Computed values

Formula, System, Theory, Remark, Magnetization inside the outgoing fragment's atomic spheres at 13.35 fs [μ_B], Magnetization inside the outgoing fragment's atomic spheres at 24.68 fs [μ_B], Magnetization inside the outgoing fragment's atomic spheres at 40.73 fs [μ_B], Magnetization inside the outgoing fragment's atomic spheres at 58.73 fs [μ_B], Magnetization inside the outgoing fragment's atomic spheres at 85.73 fs [μ_B], Magnetization inside the outgoing fragment's atomic spheres at 121.73 fs [μ_B]
"HfO2(-111) (monoclinic), bare then modified, O ⟶ 2 Br at 3.1 nm⁻²", "recoil ejection of Hf from the surface, kick along the outward normal to the Hf atom, which has 5 Hf-O and 2 Hf-Br bonds to the surface and lies 2.43 Å below the highest atom, 1.31 nm² cell at 0 K, one trajectory after a recoil of 18.24 eV, the departing fragment being the kicked atoms with any ligands that hung on them, less any that have broken away", r2SCAN molecular dynamics, "may be off, as the trajectory didn't conserve energy well", 0.00, 0.00, 0.00, 0.00, 0.00, 0.00